formula & case & method & remark & minimum He ion energy to give the threshold recoil [eV] & minimum Ne ion energy to give the threshold recoil [eV] & minimum Ar ion energy to give the threshold recoil [eV] & minimum Kr ion energy to give the threshold recoil [eV] & minimum Xe ion energy to give the threshold recoil [eV] & minimum electron energy to give the threshold recoil [keV] \\
\hline
(100) germanium substrate, originally bare with buckled dimers in a p(2×2) pattern, that has taken up 6.3 × 10¹⁴ Cl atoms cm⁻² & recoil ejection of Cl from the surface, Cl recoil perpendicular to and away from the surface, outermost site, 1 Cl–Ge surface bond, cell area 1.28 nm², 0 K & r2SCAN molecular dynamics & this method missed its lab check on differences between elements' cohesive energies; from the kinematics of one elastic head-on hit from behind, so not a sputtering threshold & 10.8 & 4.24 & 3.94 & 4.69 & 5.86 & 59.8 \\